trigonal Ba3 Fe2 Pb1 Se9 (P-3m1, No. 164) | PBEsol (remark: without LO-TO splitting) | top optical phonon 207 cm-1
orthorhombic Nb2 Sb3 Ta1 (Imm2, No. 44) | r2SCAN | energy of formation -0.15 eV/atom
Y2C electride (R-3m) | BEEF-vdW | lowest optical phonon at the zone centre (negative if imaginary) 127.1 cm⁻¹
rhombohedral In5 N3 P2 (R-3m, No. 166) | PET-OMAD-S (machine-learned potential) (remark: without LO-TO splitting) | top optical phonon 437 cm-1
orthorhombic Al2 Ga1 Ti3 (Cmmm, No. 65) | PET-OMAD-S (machine-learned potential) (remark: without LO-TO splitting) | top optical phonon 324 cm-1
orthorhombic Mg1 O5 Ti1 Zr1 (Cmc21, No. 36), P = 8 GPa | r2SCAN | static permittivity 17.2
trigonal C2 N2 Nb3 Zr1 (P3m1, No. 156) | r2SCAN+SOC | energy of formation -0.81 eV/atom
trigonal As2 Bi4 Se3 (P-3m1, No. 164), -3% axial strain along [1-100] at fixed cross-section | r2SCAN+D3(BJ) | lowest optical phonon at the zone centre (negative if imaginary) 20.22 cm⁻¹